Compound, Space group, Functional, Volume per atom [Å³ per atom]
Zn7HgSe2Te4S2, P1, SevenNet-l3i5+D3(BJ) (machine-learned potential), 25